Simulation summary

formula, method, result
bond cleavage in Ta(NH)I₂* yielding Ta(NH)I* + I* on ε-TaN(101̄1) terminated by N atoms, rev-vdW-DF2, Ta-I distance in the transition state (breaking bond) 3.33 Å; magnitude of the transition state's imaginary frequency (rigid slab) 42 cm-1; net Bader charge on the adsorbate in the transition state -0.46 e; zero-point correction to the forward barrier -0.01 eV
TaI* + H* → Ta* + HI* on an Si-terminated TaSi₂(101̄2) slab, rev-vdW-DF2, Ta-I distance in the transition state (breaking bond) 4.62 Å; I-H distance in the transition state (forming bond) 1.67 Å; magnitude of the transition state's imaginary frequency (rigid slab) 12 cm-1; net Bader charge on the adsorbate in the transition state 0.55 e; zero-point correction to the forward barrier -0.05 eV